Computed values

low-density a-InGaZnO4 (ρ = 5.24 g/cm³), In atom (bonded to 6 O; 2.97 Å from the defect) at interstitial H (charge -1; as H on metal; nearest metals Ga at 1.6 Å, Zn at 2.4 Å, Zn at 2.4 Å, Zn at 2.8 Å and In at 3.0 Å) | HSE06 on r²SCAN geometries (remark: such values missed their lab check, which had only other elements; a learned potential made the glass; usually not the lowest form at this charge) | quadrupole coupling constant C_Q of ¹¹⁵In: -165 MHz